Relaxed structures from a DFT study of P on Si's site at the Si core of the Frank partial of vacancy type in SiC (P63mc)

They can include metastable forms and reference structures, such as a clean host or a free molecule. Learned potentials proposed many of the starting structures, and made any amorphous part.

The defect in the dipole's cell (C360PSi359, charge +1), relaxed in r2SCAN:
720
Lattice="15.9459 -19.0004 0.0069 16.0182 19.0004 0.1043 0 0 12.3107" pbc="T T T"
Si 14.166 -8.354 0.033
C 15.968 -9.054 0.083
C 21.237 -8.998 0.059
C 14.194 -6.486 0.052
C 19.48 -6.546 0.069
Si 15.973 -5.935 0.053
Si 21.242 -5.863 0.074
C 16.036 -4.073 0.113
C 21.252 -4.001 0.095
C 10.71 -3.706 0.067
Si 17.797 -3.438 0.11
Si 12.547 -3.333 0.104
C 8.989 2.864 0.12
Si 21.249 3.991 0.148
C 10.689 5.603 0.117
Si 7.117 5.744 0.067
C 16.011 5.929 0.124
C 21.276 5.852 0.107
Si 12.459 6.373 0.12
Si 17.771 6.572 0.116
C 7.121 7.654 0.066
C 12.467 8.252 0.097
C 17.768 8.464 0.091
Si 10.659 8.679 0.087
Si 15.991 9.078 0.091
C 10.66 10.561 0.066
C 17.875 -1.569 0.152
C 12.693 -1.511 0.188
Si 10.981 -0.869 0.237
Si 16.135 -0.935 0.163
Si 21.36 -0.914 0.152
C 16.128 0.928 0.195
Si 14.392 1.55 0.209
Si 19.541 1.551 0.224
C 14.296 3.409 0.164
C 19.494 3.421 0.158
Si 10.736 3.744 0.155
Si 16.034 4.057 0.154
C 11.045 0.918 0.296
C 21.277 0.915 0.306
Si 9.224 1.024 0.399
Si 6.354 0.23 1.222
C 4.491 -0.357 1.343
C 25.257 0.461 1.345
C 7.998 -3.315 1.405
C 2.626 -2.901 1.442
Si 4.455 -2.306 1.416
Si 0.787 0.321 1.423
C 16.781 -16.753 1.467
C 18.615 -14.201 1.519
C 13.232 -14.036 1.499
Si 15.029 -13.497 1.512
Si 20.403 -13.52 1.547
C 15.04 -11.57 1.542
C 9.731 -11.096 1.517
Si 13.279 -10.826 1.535
C 7.946 -8.384 1.5
Si 11.505 -8.143 1.538
C 6.164 -5.672 1.475
Si 7.968 -5.221 1.461
Si 24.229 -1.103 1.539
C 30.89 -0.306 1.535
Si 27.184 0.531 1.477
C 6.348 2.286 1.479
Si 2.663 2.873 1.468
C 20.39 -11.577 1.574
Si 18.596 -11.015 1.561
C 18.537 -9.076 1.58
C 13.265 -8.931 1.554
C 23.919 -8.749 1.601
P 16.831 -8.459 1.578
Si 22.117 -8.305 1.596
C 16.843 -6.631 1.602
C 22.115 -6.438 1.611
C 11.519 -6.263 1.556
Si 18.627 -5.942 1.614
Si 13.332 -5.823 1.591
Si 23.867 -5.711 1.601
C 18.64 -4.076 1.643
C 13.398 -3.981 1.639
C 23.843 -3.892 1.598
Si 20.398 -3.407 1.643
Si 9.815 -3.008 1.61
Si 25.498 -2.977 1.592
C 29.108 -2.934 1.566
C 27.365 2.522 1.561
Si 29.185 3.024 1.574
Si 8.039 3.306 1.633
Si 23.877 3.802 1.577
C 8.028 5.218 1.618
C 23.933 5.649 1.588
Si 25.752 6.005 1.6
Si 9.778 6.095 1.647
Si 20.415 6.51 1.643
C 9.794 7.979 1.629
Si 7.981 8.372 1.606
C 15.123 8.422 1.635
C 20.418 8.392 1.621
Si 23.992 8.726 1.608
Si 13.329 8.94 1.631
Si 18.654 9.078 1.625
C 13.318 10.84 1.608
C 18.641 10.977 1.606
Si 11.51 11.297 1.602
Si 22.2 11.418 1.601
Si 16.857 11.633 1.603
C 11.494 13.212 1.589
C 16.84 13.556 1.582
Si 13.217 14.087 1.58
Si 18.637 14.174 1.575
Si 14.97 16.754 1.553
Si 15.181 -3.418 1.651
C 15.28 -1.558 1.699
C 20.49 -1.548 1.685
Si 13.551 -0.915 1.725
Si 18.733 -0.937 1.695
Si 16.96 1.562 1.733
C 11.681 3.32 1.706
C 16.897 3.438 1.697
C 22.093 3.36 1.691
Si 13.412 3.989 1.698
Si 18.642 4.056 1.692
C 13.372 5.84 1.664
C 18.641 5.932 1.659
Si 15.126 6.536 1.659
C 9.951 -1.179 1.805
C 13.571 0.925 1.758
C 18.698 0.926 1.753
Si 11.83 1.506 1.809
Si 22.168 1.515 1.884
C 8.765 -0.068 2.046
C 7.282 -0.558 2.61
Si 24.478 1.277 2.831
Si 7.179 -2.508 2.899
Si 3.564 0.304 2.916
C 14.039 -16.691 3.003
Si 15.871 -16.102 3.012
C 15.913 -14.172 3.046
Si 12.38 -13.298 3.043
Si 8.844 -7.846 3.04
C 8.833 -5.947 3.018
Si 5.311 -4.946 3.006
C 5.345 -3.002 2.966
C 1.716 -0.324 2.952
C 28.058 -0.269 3.039
C 3.585 2.237 2.998
Si 5.403 2.906 3.025
Si 17.713 -13.566 3.062
C 17.717 -11.639 3.094
C 12.384 -11.382 3.07
Si 15.948 -10.988 3.077
Si 21.262 -10.887 3.123
Si 10.634 -10.568 3.06
C 15.967 -9.055 3.057
C 21.238 -8.998 3.122
C 10.602 -8.676 3.071
Si 14.165 -8.354 3.09
Si 19.471 -8.424 3.144
Si 24.797 -8.043 3.14
C 14.194 -6.486 3.126
C 24.798 -6.172 3.139
Si 10.658 -5.568 3.095
Si 26.522 -5.269 3.134
C 10.71 -3.706 3.145
Si 22.993 -3.316 3.136
C 26.492 -3.339 3.128
Si 28.157 -2.335 3.1
C 23.155 -1.421 3.111
Si 29.958 0.354 3.071
C 24.698 3.095 3.094
Si 26.543 3.326 3.111
C 5.38 4.874 3.078
C 26.601 5.25 3.135
Si 7.117 5.744 3.144
Si 23.074 6.331 3.139
C 7.121 7.654 3.142
C 23.077 8.206 3.145
C 10.66 10.561 3.143
C 21.304 10.849 3.143
C 15.973 10.981 3.147
Si 14.174 11.551 3.142
Si 19.537 11.588 3.141
C 14.146 13.493 3.122
C 19.528 13.508 3.119
Si 15.927 14.187 3.117
C 15.901 16.117 3.095
Si 17.726 16.75 3.083
C 19.479 -6.546 3.153
Si 15.973 -5.935 3.161
Si 21.242 -5.863 3.154
C 16.036 -4.072 3.177
C 21.252 -4.001 3.173
Si 17.797 -3.438 3.19
Si 12.547 -3.333 3.183
C 17.875 -1.569 3.229
Si 16.135 -0.935 3.24
Si 21.36 -0.914 3.23
C 8.989 2.864 3.197
C 14.296 3.409 3.242
C 19.494 3.421 3.235
Si 10.735 3.744 3.233
Si 21.249 3.991 3.225
Si 16.034 4.057 3.232
C 10.689 5.603 3.194
C 16.011 5.929 3.202
C 21.276 5.852 3.184
Si 12.459 6.373 3.198
Si 17.771 6.572 3.194
C 12.467 8.252 3.175
C 17.768 8.464 3.169
Si 10.659 8.679 3.165
Si 21.32 8.958 3.156
Si 15.991 9.078 3.169
C 12.693 -1.511 3.266
Si 10.981 -0.869 3.315
C 16.128 0.928 3.272
Si 14.392 1.55 3.287
Si 19.541 1.552 3.302
C 11.045 0.918 3.373
C 21.277 0.915 3.383
Si 9.224 1.024 3.477
Si 6.354 0.231 4.3
C 4.491 -0.357 4.421
C 25.258 0.462 4.422
C 16.781 -16.752 4.545
Si 7.968 -5.221 4.539
C 7.998 -3.315 4.483
C 2.626 -2.901 4.52
Si 4.455 -2.306 4.494
Si 0.787 0.322 4.501
Si 2.663 2.874 4.546
C 18.617 -14.201 4.597
C 13.234 -14.032 4.577
Si 15.032 -13.488 4.588
Si 20.406 -13.522 4.626
C 15.047 -11.556 4.613
C 9.731 -11.096 4.595
Si 18.611 -11.002 4.643
Si 13.285 -10.822 4.611
C 13.281 -8.93 4.626
C 7.946 -8.385 4.579
Si 11.514 -8.143 4.613
C 11.52 -6.263 4.633
C 6.165 -5.672 4.553
C 29.108 -2.934 4.643
Si 24.229 -1.103 4.617
C 30.89 -0.306 4.613
Si 27.185 0.531 4.555
C 6.348 2.286 4.556
C 27.365 2.524 4.639
Si 14.97 16.754 4.631
C 20.399 -11.589 4.652
C 18.598 -9.098 4.66
C 23.919 -8.75 4.676
Si 16.846 -8.447 4.662
Si 22.116 -8.306 4.674
C 16.847 -6.567 4.683
C 22.116 -6.439 4.689
Si 18.613 -5.929 4.697
Si 13.335 -5.827 4.673
Si 23.867 -5.712 4.679
C 18.647 -4.063 4.722
C 13.4 -3.983 4.716
C 23.843 -3.892 4.676
Si 15.183 -3.42 4.728
Si 20.4 -3.402 4.722
Si 9.816 -3.009 4.688
Si 25.497 -2.977 4.67
Si 29.187 3.026 4.651
Si 8.039 3.306 4.71
Si 23.877 3.802 4.654
C 8.028 5.217 4.696
C 23.933 5.649 4.666
C 13.372 5.84 4.741
C 18.641 5.932 4.736
Si 25.753 6.005 4.678
Si 9.778 6.095 4.725
Si 15.126 6.536 4.737
Si 20.415 6.51 4.721
C 9.794 7.979 4.706
Si 7.981 8.371 4.683
C 15.123 8.422 4.712
C 20.418 8.392 4.699
Si 23.993 8.726 4.686
Si 13.329 8.94 4.709
Si 18.654 9.078 4.703
C 13.318 10.84 4.685
C 18.641 10.977 4.684
Si 11.51 11.296 4.679
Si 22.201 11.418 4.679
Si 16.857 11.633 4.681
C 11.494 13.212 4.667
C 16.84 13.556 4.66
Si 13.217 14.087 4.658
Si 18.637 14.174 4.653
C 15.281 -1.558 4.775
C 20.492 -1.544 4.763
Si 13.552 -0.915 4.803
Si 18.734 -0.936 4.773
C 13.571 0.925 4.835
C 18.698 0.926 4.83
Si 16.96 1.562 4.811
C 11.681 3.32 4.784
C 16.897 3.438 4.774
C 22.093 3.36 4.768
Si 13.412 3.989 4.775
Si 18.642 4.056 4.769
C 9.951 -1.179 4.883
Si 11.83 1.506 4.887
Si 22.168 1.516 4.961
C 8.765 -0.068 5.124
C 7.282 -0.558 5.688
Si 24.478 1.277 5.908
C 5.345 -3.002 6.044
Si 7.179 -2.508 5.977
C 1.716 -0.324 6.03
Si 3.564 0.304 5.993
C 14.04 -16.69 6.081
Si 15.871 -16.099 6.089
C 15.912 -14.168 6.123
Si 17.713 -13.559 6.14
Si 12.381 -13.296 6.121
C 12.387 -11.38 6.146
Si 10.637 -10.567 6.137
C 10.608 -8.676 6.146
Si 8.847 -7.846 6.116
C 8.833 -5.947 6.095
Si 5.311 -4.946 6.084
C 28.058 -0.269 6.116
Si 29.958 0.355 6.149
C 3.585 2.237 6.076
Si 5.404 2.906 6.104
C 17.717 -11.637 6.171
Si 15.945 -10.97 6.164
Si 21.266 -10.888 6.2
C 15.937 -9.073 6.177
C 21.251 -8.999 6.207
Si 14.179 -8.362 6.178
Si 19.478 -8.434 6.209
Si 24.797 -8.043 6.218
C 14.197 -6.487 6.205
C 19.48 -6.547 6.228
C 24.798 -6.172 6.216
Si 15.98 -5.926 6.229
Si 21.238 -5.864 6.232
Si 10.659 -5.569 6.173
Si 26.521 -5.269 6.212
C 10.711 -3.707 6.222
Si 22.993 -3.316 6.214
C 26.492 -3.339 6.205
Si 28.157 -2.334 6.177
C 23.156 -1.421 6.188
C 24.699 3.095 6.171
Si 26.543 3.327 6.188
C 5.382 4.871 6.157
C 26.602 5.251 6.212
Si 7.118 5.743 6.222
Si 23.074 6.332 6.217
C 7.125 7.652 6.22
C 23.077 8.206 6.223
C 17.768 8.464 6.246
Si 10.659 8.679 6.242
Si 21.32 8.958 6.234
Si 15.991 9.078 6.247
C 10.66 10.56 6.22
C 21.305 10.848 6.221
C 15.973 10.981 6.224
Si 14.173 11.551 6.22
Si 19.537 11.588 6.219
C 14.146 13.493 6.2
C 19.528 13.508 6.196
Si 15.927 14.187 6.195
C 15.901 16.117 6.172
Si 17.726 16.75 6.161
C 16.033 -4.06 6.261
C 21.253 -4 6.251
Si 17.796 -3.434 6.268
Si 12.549 -3.334 6.26
C 17.875 -1.565 6.307
C 12.694 -1.511 6.343
Si 16.135 -0.935 6.317
Si 21.361 -0.912 6.308
C 16.127 0.928 6.35
C 8.989 2.863 6.275
C 14.295 3.409 6.319
C 19.494 3.422 6.313
Si 10.735 3.744 6.31
Si 21.249 3.992 6.303
Si 16.033 4.056 6.31
C 10.689 5.603 6.272
C 16.011 5.929 6.28
C 21.276 5.852 6.262
Si 12.459 6.373 6.275
Si 17.771 6.572 6.271
C 12.467 8.252 6.252
Si 10.982 -0.869 6.392
Si 14.391 1.55 6.364
Si 19.541 1.552 6.379
C 11.045 0.918 6.451
C 21.278 0.916 6.461
Si 9.224 1.024 6.554
Si 6.354 0.23 7.377
C 4.491 -0.357 7.499
C 25.258 0.462 7.5
C 16.78 -16.751 7.623
C 6.165 -5.672 7.631
Si 7.969 -5.221 7.616
C 7.999 -3.315 7.561
C 2.626 -2.901 7.598
Si 4.455 -2.306 7.572
Si 0.786 0.323 7.578
Si 27.185 0.532 7.633
C 6.348 2.285 7.634
Si 2.663 2.875 7.623
C 18.616 -14.2 7.674
C 13.233 -14.034 7.655
Si 15.03 -13.488 7.667
Si 20.406 -13.521 7.703
C 15.044 -11.565 7.697
C 20.4 -11.589 7.729
C 9.733 -11.096 7.673
Si 18.61 -10.999 7.717
Si 13.286 -10.82 7.691
C 18.597 -9.098 7.737
C 13.271 -8.928 7.71
Si 16.834 -8.454 7.733
C 7.949 -8.385 7.656
Si 11.515 -8.144 7.693
C 11.521 -6.263 7.711
Si 13.337 -5.829 7.747
Si 25.498 -2.977 7.747
C 29.108 -2.934 7.721
Si 24.23 -1.103 7.695
C 30.89 -0.305 7.691
C 27.365 2.523 7.717
Si 29.186 3.027 7.729
Si 23.878 3.802 7.732
C 23.934 5.649 7.743
C 11.494 13.212 7.744
C 16.84 13.556 7.737
Si 13.216 14.087 7.736
Si 18.637 14.174 7.73
Si 14.97 16.754 7.708
C 23.923 -8.75 7.756
Si 22.12 -8.307 7.752
C 16.845 -6.568 7.76
C 22.117 -6.439 7.766
Si 18.611 -5.934 7.77
Si 23.867 -5.712 7.756
C 18.647 -4.064 7.799
C 13.4 -3.982 7.794
C 23.844 -3.892 7.753
Si 15.182 -3.415 7.806
Si 20.399 -3.403 7.798
Si 9.816 -3.009 7.765
C 20.492 -1.544 7.84
Si 8.039 3.305 7.788
C 22.093 3.361 7.846
Si 18.642 4.056 7.847
C 8.028 5.216 7.774
C 13.372 5.84 7.819
C 18.641 5.932 7.814
Si 25.754 6.006 7.756
Si 9.778 6.095 7.803
Si 15.126 6.536 7.814
Si 20.415 6.51 7.799
C 9.796 7.979 7.784
Si 7.983 8.371 7.761
C 15.122 8.422 7.79
C 20.417 8.392 7.777
Si 23.994 8.726 7.763
Si 13.329 8.94 7.787
Si 18.654 9.078 7.781
C 13.317 10.84 7.763
C 18.641 10.977 7.761
Si 11.509 11.296 7.757
Si 22.202 11.418 7.757
Si 16.857 11.633 7.759
C 15.28 -1.554 7.855
Si 13.552 -0.914 7.881
Si 18.734 -0.935 7.85
C 13.57 0.926 7.913
C 18.698 0.927 7.908
Si 16.96 1.562 7.889
C 11.681 3.32 7.862
C 16.897 3.437 7.852
Si 13.412 3.989 7.853
C 9.952 -1.179 7.96
Si 11.83 1.506 7.964
Si 22.168 1.516 8.039
C 8.765 -0.068 8.202
C 7.282 -0.558 8.765
Si 24.478 1.277 8.986
C 5.345 -3.002 9.121
Si 7.179 -2.508 9.054
C 1.716 -0.324 9.107
Si 3.564 0.304 9.071
C 14.04 -16.69 9.158
Si 15.871 -16.099 9.168
C 15.912 -14.168 9.202
Si 17.713 -13.559 9.216
Si 12.381 -13.296 9.198
C 17.717 -11.637 9.248
C 12.387 -11.38 9.226
Si 15.945 -10.97 9.242
Si 10.637 -10.567 9.215
C 10.607 -8.676 9.227
Si 8.847 -7.846 9.196
C 8.833 -5.947 9.174
Si 10.659 -5.569 9.249
Si 5.311 -4.946 9.162
C 28.058 -0.268 9.194
Si 29.958 0.355 9.227
C 3.585 2.237 9.153
Si 5.404 2.906 9.181
C 24.699 3.095 9.249
C 5.382 4.871 9.235
Si 17.726 16.75 9.238
Si 21.266 -10.888 9.276
C 15.937 -9.073 9.274
C 21.251 -8.999 9.285
Si 14.18 -8.362 9.256
Si 19.477 -8.434 9.277
Si 24.797 -8.043 9.297
C 14.197 -6.487 9.284
C 19.48 -6.547 9.305
C 24.798 -6.172 9.294
Si 15.98 -5.926 9.297
Si 21.238 -5.864 9.307
Si 26.521 -5.27 9.29
C 16.033 -4.06 9.339
C 21.253 -4 9.328
C 10.711 -3.707 9.301
Si 17.796 -3.434 9.343
Si 12.549 -3.334 9.337
Si 22.993 -3.316 9.292
C 26.492 -3.339 9.283
Si 28.157 -2.334 9.255
C 23.156 -1.421 9.266
Si 26.543 3.327 9.266
C 26.602 5.251 9.29
Si 7.118 5.743 9.299
C 21.276 5.852 9.34
Si 23.074 6.332 9.294
Si 17.771 6.572 9.349
C 7.125 7.652 9.298
C 23.077 8.206 9.3
C 12.467 8.252 9.33
C 17.768 8.464 9.324
Si 10.659 8.679 9.32
Si 21.32 8.958 9.311
Si 15.991 9.078 9.324
C 10.66 10.56 9.299
C 21.305 10.848 9.298
C 15.973 10.981 9.302
Si 14.173 11.551 9.298
Si 19.537 11.588 9.296
C 14.146 13.493 9.278
C 19.528 13.508 9.274
Si 15.927 14.187 9.273
C 15.901 16.117 9.25
C 17.875 -1.565 9.384
C 12.694 -1.511 9.421
Si 16.135 -0.935 9.396
Si 21.361 -0.912 9.385
C 16.127 0.928 9.429
Si 14.391 1.55 9.442
C 8.989 2.863 9.353
C 14.295 3.409 9.397
C 19.494 3.422 9.391
Si 10.735 3.744 9.388
Si 21.249 3.992 9.381
Si 16.033 4.056 9.387
C 10.689 5.603 9.35
C 16.011 5.929 9.357
Si 12.459 6.373 9.353
Si 10.982 -0.869 9.47
C 11.045 0.918 9.529
C 21.278 0.916 9.539
Si 19.541 1.552 9.457
Si 9.224 1.023 9.632
Si 6.354 0.23 10.455
C 7.998 -3.315 10.638
Si 4.455 -2.306 10.649
C 4.491 -0.357 10.576
C 25.258 0.462 10.578
C 16.781 -16.752 10.7
C 13.234 -14.032 10.732
Si 15.032 -13.488 10.747
C 7.946 -8.385 10.733
C 6.165 -5.672 10.708
Si 7.968 -5.221 10.694
C 2.626 -2.901 10.675
Si 0.787 0.322 10.656
Si 27.185 0.532 10.71
C 6.348 2.286 10.712
Si 2.663 2.874 10.7
C 18.617 -14.201 10.751
Si 20.406 -13.522 10.779
C 15.047 -11.556 10.782
C 20.399 -11.589 10.806
C 9.731 -11.096 10.75
Si 18.611 -11.002 10.79
Si 13.285 -10.822 10.771
C 18.598 -9.098 10.812
C 13.281 -8.929 10.794
C 23.919 -8.75 10.837
Si 16.846 -8.447 10.804
Si 22.115 -8.306 10.829
Si 11.514 -8.143 10.774
C 16.846 -6.567 10.835
C 22.116 -6.439 10.844
C 11.52 -6.263 10.79
Si 18.613 -5.929 10.842
Si 13.334 -5.827 10.821
Si 23.867 -5.712 10.834
C 23.843 -3.892 10.831
Si 9.816 -3.009 10.842
Si 25.497 -2.977 10.825
C 29.108 -2.934 10.799
Si 24.229 -1.103 10.772
C 30.89 -0.306 10.768
C 27.366 2.524 10.794
Si 29.187 3.026 10.806
Si 23.877 3.802 10.81
C 23.933 5.649 10.821
Si 25.753 6.005 10.833
Si 7.981 8.371 10.839
Si 23.993 8.726 10.841
C 13.318 10.84 10.841
C 18.641 10.977 10.839
Si 11.51 11.296 10.835
Si 22.201 11.418 10.834
Si 16.857 11.633 10.836
C 11.494 13.212 10.822
C 16.84 13.556 10.815
Si 13.217 14.087 10.813
Si 18.637 14.174 10.808
Si 14.97 16.754 10.786
C 18.647 -4.063 10.875
C 13.4 -3.983 10.873
Si 15.183 -3.42 10.884
Si 20.4 -3.402 10.874
C 15.281 -1.559 10.935
C 20.492 -1.544 10.917
Si 18.734 -0.936 10.928
Si 8.039 3.306 10.866
C 11.681 3.32 10.939
C 16.897 3.437 10.93
C 22.093 3.36 10.924
Si 13.412 3.989 10.931
Si 18.642 4.056 10.925
C 8.028 5.217 10.852
C 13.372 5.84 10.897
C 18.641 5.932 10.892
Si 9.777 6.095 10.88
Si 15.126 6.536 10.892
Si 20.415 6.51 10.876
C 9.794 7.979 10.862
C 15.123 8.422 10.868
C 20.418 8.392 10.854
Si 13.329 8.94 10.865
Si 18.654 9.078 10.858
C 9.951 -1.179 11.038
Si 13.552 -0.915 10.959
C 13.571 0.925 10.991
C 18.698 0.926 10.986
Si 11.831 1.506 11.042
Si 16.96 1.562 10.966
Si 22.168 1.515 11.117
C 8.765 -0.068 11.28
C 7.282 -0.558 11.843
Si 7.179 -2.508 12.132
Si 3.564 0.304 12.148
Si 24.478 1.277 12.064
C 14.039 -16.691 12.236
Si 15.871 -16.102 12.245
Si 5.311 -4.946 12.239
C 5.345 -3.002 12.199
C 1.716 -0.324 12.185
C 3.585 2.237 12.231
C 15.913 -14.172 12.279
Si 17.713 -13.566 12.293
Si 12.38 -13.298 12.276
C 17.717 -11.639 12.324
C 12.384 -11.382 12.303
Si 15.949 -10.987 12.329
Si 10.634 -10.568 12.292
C 10.602 -8.676 12.303
Si 19.47 -8.424 12.343
Si 8.844 -7.846 12.272
C 8.832 -5.947 12.251
Si 10.658 -5.568 12.327
Si 28.157 -2.335 12.333
C 23.155 -1.422 12.344
C 28.058 -0.269 12.272
Si 29.958 0.354 12.304
Si 5.403 2.906 12.259
C 24.699 3.095 12.327
Si 26.543 3.326 12.343
C 5.38 4.874 12.313
C 15.901 16.117 12.328
Si 17.726 16.75 12.316
Si 21.262 -10.887 12.353
Si 24.797 -8.043 12.374
C 24.798 -6.172 12.372
Si 26.522 -5.269 12.367
Si 22.993 -3.316 12.37
C 26.492 -3.339 12.361
C 26.601 5.25 12.368
Si 23.074 6.331 12.372
C 23.077 8.206 12.378
Si 21.32 8.958 12.389
C 21.304 10.849 12.376
C 15.973 10.981 12.38
Si 14.174 11.551 12.375
Si 19.537 11.588 12.374
C 14.146 13.493 12.355
C 19.528 13.508 12.351
Si 15.927 14.187 12.35
